adsorbed GeH$_{2}$ on alpha-cristobalite SiO$_{2}$(101), 4.9 single SiOH/nm², undissociated, 0.61 molecules/nm² | ωB97M-V//r2SCAN+rVV10 (remark: the same calculation in r2SCAN+rVV10 missed its lab check; at best metastable, as a reacted form is lower in r2SCAN+rVV10) | adsorption energy, negative when adsorption is favourable -0.83 eV